DFT results

excess bromine atom in a-WN, averaged over structural models by r2SCAN (remark: not checked against measurements; a site's energy may be too low, if the glass itself settled; a most stable site has a host atom moved to another place, and a lower one may have been missed; the glass itself settled at a site, which makes this unsure; a learned potential made the glass) → zero-point correction to the solution energy at the most stable site (from Br2 gas) 0.02 eV